Crystal & Symmetry & Theory & Energy of mixing from La2AsSb and La2AsP in the P4/mmm structure [meV/atom] \\
\hline
La8As4SbP3 & I4/mmm & DFT-PBEsol & 1.508 \\